CsCl-type LuCd (Pm-3m), (1 1 0) surface, 15.3 Å film
functional: r2SCAN+SOC
DOS near E<sub>F</sub> (about ±0.2 eV): 0.851 states/eV per atom